Calculated properties

Calculations on an ordered monolayer of the carboxylic acid C7H6O2 (R-COOH → RCOO* + ½ H2, R = phenyl) on pristine Ru(0001) (1-molecule cell, 3.17 molecules/nm²) with optB88-vdW on rev-vdW-DF2 geometries (remark: not checked against measurements; noisy by about 0.05 eV) yield a work function of the bare surface of 5.32 eV.

With HSE06-D3(BJ)//r²SCAN+rVV10, we obtain for the etch step (*N)2SiF2 + NH3(g) → (*N)SiF2(NH2) + *NH (NH3 breaking the Si-N back bond; once the site has reacted with 1 HF; the site also has a dative bond to *NH2) on β-Si3N4(0001) with a NH2 coverage of 6.0 nm⁻² and a NH coverage of 6.0 nm⁻² (1.50 nm² surface cell) (remark: not checked against measurements) an adsorption energy E_ads prior to reaction, with negative values for exothermic adsorption of -0.43 eV.

With scalar-relativistic r²SCAN, we obtain for a free pair of neutral sodium and titanium atoms (putative electronic ground state) a HOMO eigenvalue at an interatomic distance of 1.5 Å of -3.31 eV, a HOMO eigenvalue at an interatomic distance of 1.6 Å of -3.35 eV, a HOMO eigenvalue at an interatomic distance of 1.8 Å of -3.34 eV, a HOMO eigenvalue at an interatomic distance of 2 Å of -3.22 eV, a HOMO eigenvalue at an interatomic distance of 2.2 Å of -3.02 eV and a HOMO eigenvalue at an interatomic distance of 2.4 Å of -2.84 eV.

With r²SCAN+rVV10, we obtain for one H2O molecule in phosphosilicate glass (P/Si molar ratio 0.125, simulated as Si32P4O74) (remark: not checked against measurements; the glass is a bond-switching model) an insertion energy at the most favorable site (from the gas phase, negative when bound, median across 5 cells) of -0.62 eV and a ZPE-corrected solution energy at the most stable site (relative to the free gas, negative if bound, median of 5 cells) of -0.49 eV.

Calculations on the gas-phase reaction GeCl4(SMe2) → GeCl4 + Me2S with ωB97M(2)//PBE0-D3(BJ) (remark: not checked against measurements; a ligand is only loosely held) yield an enthalpy of bond dissociation at 298 K of 12.5 kJ mol⁻¹.

With one-shot HSE06 on r²SCAN+rVV10 orbitals and geometries, we obtain for a free-standing (-111) slab of monoclinic (P21/c) ZrO2 with 6 cation layers (bare, doped with 1 Ge for Zr per 44 Å² cell, dopants in the middle layers) (remark: not checked against measurements; the k-mesh can miss a band edge) an E_vac − E_VBM averaged over both surfaces of 7.57 eV, an electron affinity E_vac − EC (avg. of both sides) of 2.67 eV and a calculated band gap Eg (counting any surface states) of 4.9 eV.

Calculations on the reaction C5H13O2Si* + H* → C3H8 + C2H6O2Si* at a full inhibitor layer of trimethoxy(propyl)silane (bound by Si(nPr)(OMe)3 + H* → SiC5H13O2* + CH4O; 2.8 per nm²) on amorphous SiO2 with 4.1 OH per nm² (1.45 nm² cell) with r²SCAN+rVV10 (remark: one patch of a glass that a learned potential made; the slab has a lower form) yield a dTS(H–C) of the bond formed in the reaction of 1.31 Å, a Si–C separation at the saddle point for the bond that breaks of 2.15 Å, an O–H separation at the saddle point for the bond that breaks of 1.30 Å, a lower bound on the imaginary frequency of the transition state of 954 cm-1 and a zero-point vibrational energy correction to the reaction barrier of -0.12 eV.

With RPBE on PBEsol geometries, we obtain for Ti on Pt's site at the 1/2⟨110⟩ 60° dislocation in Pt [Fm-3m] (Burgers vector 1/2⟨110⟩, line along ⟨110⟩, glide plane (111), one defect per 8.3 Å of line) (remark: the same calculation in r2SCAN missed its lab check in other metals; only the best place tried, as it's hardly bound or is repelled) a dislocation binding energy Eb (Eb > 0 means attraction) of -0.02 eV.

With ωB97X-D3(BJ), we obtain for the gas-phase oxidative addition Rh(hfac)(CO) + NH3 → RhH(hfac)(NH2)(CO) (hfac: hexafluoroacetylacetonate) a Hirshfeld atomic charge on rhodium in reactant 1 of 0.31 e, a length of the reacting N–H bond in the second reactant of 1.01 Å, a MBO of the reacting N–H bond in reactant 2 of 1.00 and a Hirshfeld charge on N in the second reactant of -0.33 e.

Calculations on gaseous ZnEt(iPr)⁻ (doublet, anion of: ethyl(isopropyl)zinc) with ωB97X-D3(BJ) (remark: more diffuse functions might bind the anion more; the ion is at best metastable) yield a distance from the Zn centre to the nearest ligand C atom of 2.025 Å, a longest Zn(center)–C(ligand) distance of 2.037 Å and a ∠C–Zn–C of 132 degrees.

Calculations on Al3Sc(111) slab with Al/Sc termination carrying adsorbed Al(N(CH3)2)(CH3)2 with r²SCAN+rVV10//rev-vdW-DF2 (remark: the same calculation in rev-vdW-DF2 missed its lab check) yield an Ead (negative = bound) of -1.77 eV and a formation energy relative to Al(s), CH4(g), NH3(g) and H2(g) of 1.44 eV.

With r²SCAN, we obtain for N occupying the oxygen site in a-In2O3 (O site, first coordination shell in the undefected structure: 3 In at 2.09, 2.14, 2.17 Å) (remark: a learned potential made the glass; not checked against measurements, and a related check on crystals missed; one site in one model) a reaction energy ΔE for V_O (charge +2) + ½N2 → filled site (charge -1) with EF at the conduction band minimum (negative if favourable) of 3.31 eV.

With transition-state theory on r²SCAN-D4//PBE0-D3(BJ), we obtain for the gas-phase reaction GaCl2(NHEt) → GaCl2(NH2) + C2H4 (remark: not checked against measurements) a log10 of the high-pressure-limit rate constant in s⁻¹ at 200 °C of -17.3, a log10 of the high-pressure-limit rate constant in s⁻¹ at 300 °C of -11.9 and a log10 of the high-pressure-limit rate constant in s⁻¹ at 400 °C of -8.2.

Calculations on Si-doped orthorhombic Pbcn HfO2 with 6.25% of cation sites doped (on a (111) polar-phase template at +3% epitaxial strain, in its own energetically favored orientation, one Hf30Si2O64 quasirandom configuration) with HSE06 on r²SCAN+rVV10 geometries (remark: not checked against measurements) yield a calculated band gap Eg (counting any defect levels) of 6.3 eV.

With LAK on r²SCAN geometries, we obtain for an In atom (bonded to 6 O; 2.52 Å from the defect) at interstitial H (charge -1; as a hydroxyl; nearest metals Zn at 2.2 Å, Zn at 2.3 Å, In at 2.5 Å, In at 2.6 Å and In at 2.7 Å) in InGaZnO4 (amorphous, quench rate = 270 K/ps) (remark: such values missed their lab check, which had only other elements; a learned potential made the glass; metals trap two of the electrons, and in HSE06 such forms are almost never as stable as charge +1; includes a lasting rearrangement of the glass; the sign means little, as η is near 1) a ¹¹⁵In quadrupole coupling C_Q (eQV_zz/h) of -99 MHz.

Calculations on the gas-phase reaction IrF3 → IrF2 + F with a collision-limit estimate on r²SCAN-D4//PBE0-D3(BJ) with Lindemann falloff (remark: not checked against measurements) yield a log10 of an upper bound on the rate constant in s⁻¹ at 300 °C, in 100 Pa of N2 of -16.6.

Calculations on the Zr_Ge defect in Ge-I (neutral, Zr relaxed off-center, defect concentration 1 × 10²⁰ cm⁻³) with PBEsol (partly with r²SCAN force constants) + T-matrix and Boltzmann transport (remark: the same calculation in r2SCAN missed its lab check; from a small supercell, whose images affect the defect strongly; the host's gap nearly or wholly closes in this functional) yield an average mass-only phonon-defect scattering rate at 0.5 THz of 0.00094 ns⁻¹, an average mass-only phonon-defect scattering rate at 1 THz of 0.019 ns⁻¹, an average mass-only phonon-defect scattering rate at 1.5 THz of 0.20 ns⁻¹, an average mass-only phonon-defect scattering rate at 2 THz of 1.7 ns⁻¹, an average mass-only phonon-defect scattering rate at 3 THz of 1.8 ns⁻¹ and an average mass-only phonon-defect scattering rate at 4 THz of 0.53 ns⁻¹.

Calculations on Ir [Fm-3m, cubic] ([100] tensile deformation with full transverse and shear relaxation) with RPBE yield a σ_true (tension, ε = 1%) of 4.31 GPa, a σ_true (tension, ε = 2.5%) of 10.6 GPa, a σ_true (tension, ε = 5%) of 20.1 GPa, a σ_true (tension, ε = 7.5%) of 28.2 GPa and a σ_true (tension, ε = 10%) of 34.6 GPa.

Calculations on the Cu_i defect in alpha-SnO with r²SCAN+rVV10 with HSE06 band edges + a hydrogenic model with r²SCAN's band mass (remark: an unsure finite-size correction; a lower state may be missing; less sure for a partly filled d or f shell; this method missed its lab check) yield a (+/0) thermodynamic transition level above the valence band edge of 0.26 eV and a (+/0) thermodynamic transition level below the conduction band edge of 0.01 eV.

With r²SCAN, we obtain for an O atom (bonded to 3 Ga and 1 Zn; 2.92 Å from the defect) at an O vacancy holding one H (charge +1; as H on metal; the missing O was bonded to 3 Ga; nearest metals Ga at 1.8 Å, Ga at 2.2 Å, Ga at 2.4 Å, Ga at 3.3 Å and Ga at 3.5 Å) in gallium zinc oxide (amorphous, 5 Ga per 1 Zn) (remark: not checked against measurements; a learned potential made the glass; without the cell's charged background, about 0.2 eV higher per unit of positive charge; with the core hole its sign may differ) an O 1s XPS binding energy shift (initial-state approximation) referenced to the mean of all O sites in the defect-free film of 0.80 eV and an initial-state ΔBE(O 1s) vs. the same atom without the defect of 0.03 eV.

In the lab, Pt2Si (I4/mmm) shows a = 3.933, c = 5.91 Å (α, ZrH2 type, at 34 at.% Si). With GGA-PBEsol, we obtain for Pt2Si [I4/mmm] an a-axis lattice constant of 3.930 Å and a length of lattice vector c of 5.944 Å.

With HSE06, we obtain for Al on Ga's site next to interstitial N in wurtzite GaN [P63mc] (charge +1, spin 1, about Cs symmetry, nucleus: N with 1 N at 1.26 Å, 1 Al at 1.90 Å and 1 Ga at 1.98 Å, part of the defect, 1.26 Å from the atom with the most spin) a principal component of A(¹⁴N) with the smallest absolute value of 8.39 MHz, a principal component of A(¹⁴N) with the second-largest magnitude of -12.4 MHz, a largest-magnitude principal value of the ¹⁴N hyperfine tensor of 35.0 MHz and a part of the ¹⁴N hyperfine constant a_iso due to core-electron spin polarization of -21.9 MHz.

Calculations on an O atom (bonded to 3 Ga; 3.13 Å from the defect) at an O vacancy (charge 0; the missing O was bonded to 4 Ga; nearest metals Ga at 1.5 Å, Ga at 1.8 Å, Ga at 2.3 Å, Ga at 2.3 Å and Ga at 3.4 Å) in amorphous Ga2O3 with LAK on r²SCAN geometries (remark: such values missed their lab check; a learned potential made the glass) yield a nuclear quadrupole coupling constant C_Q of ¹⁷O of 4.52 MHz.

Calculations on aqueous C2O4²⁻ (singlet; ligand, in any protonation state: oxalate) with ωB97M-V/SMD//B3LYP-D4 with 12 explicit outer waters yield a mean total intrinsic atomic orbital (IAO) charge of the outer-shell waters of -0.57 e.